DFT results

Compound, Symmetry, Method, Average volume per atom [Å³/atom]
ScHfAuZn, #99, optB88-vdW, 18.8